[ωB97X-D3(BJ)] gas-phase proton-transfer reaction SiHCl3 + CH3SH → SiHCl2SCH3 + HCl: Si-S distance (new bond in the first product) = 2.09 Å, Si-S Mayer bond order (new bond in the first product) = 1.24, Hirshfeld charge on the Si in the first product = 0.31 e, H-Cl distance (new bond in the second product) = 1.28 Å, H-Cl Mayer bond order (new bond in the second product) = 0.99